Calculated properties

Crystal; Symmetry; Case; Theory; DOS near EF (about ±0.4 eV) [states/eV per atom]
Ni8Sn2Sb; Immm; neutral Ni vacancy (10-fold site), 33-atom cell; r²SCAN; 0.764
cubic Sc4As3Se; Pm-3m, no. 221; -; DFT-LDA; 0.256
rhombohedral Y-Ir-Rh compound Y2Ir3Rh; R-3m, no. 166; gold substituting for rhodium (AuRh), on 1 of 4 sublattice sites; r²SCAN; 0.680
tetragonal Ca2Cu4GaSi3 (calcium copper gallium silicide); P-4m2, no. 115; neutral calcium monovacancy (VCa), 30-atom supercell; DFT-LDA; 0.420